Computed values

r²SCAN+rVV10//rev-vdW-DF2 predicts that solid Os(C14H15)(C5Me5) (C14H15 has SMILES Cc1c2c(c(C)[c-]3cccc13)CCC2) (molecular crystal, space group P-1, 2 formula units per primitive cell, hypothetical packing copied from the Ru analogue) (remark: the same calculation in rev-vdW-DF2 missed its lab check on differences between like compounds) has a static sublimation energy without vibrational contributions of 142.3 kJ mol⁻¹ and a Δ_subH at 298 K of 138.1 kJ mol⁻¹.